rhombohedral Al2Ga2BAs5 (R3m), (11-20) facet, film 5.8 angstroms in thickness by HISS -> calculated direct band gap 0.740 eV
monoclinic MnGeCl4 (C2/m), neutral vacant Mn site (Va_Mn), 36-atom simulation cell by r2SCAN meta-GGA -> calculated max. energy gap near EF 1.375 eV, calculated energy gap between occupied and unoccupied states 0.185 eV
trigonal WNb5C2N4 (P3m1), neutral vacant Nb site (Va_Nb) (site 4 of 5), 48-atom supercell, referenced to the pure elements by HSE06 hybrid DFT (remark: doubtful: it includes the strain energy of another functional's geometry) -> formation enthalpy 4.52 eV
orthorhombic MnRbCs2O4 (Imm2), (1 0 0) facet, film 12.5 angstroms in thickness by HSE06 hybrid DFT -> valence band maximum below the vacuum level 4.38 eV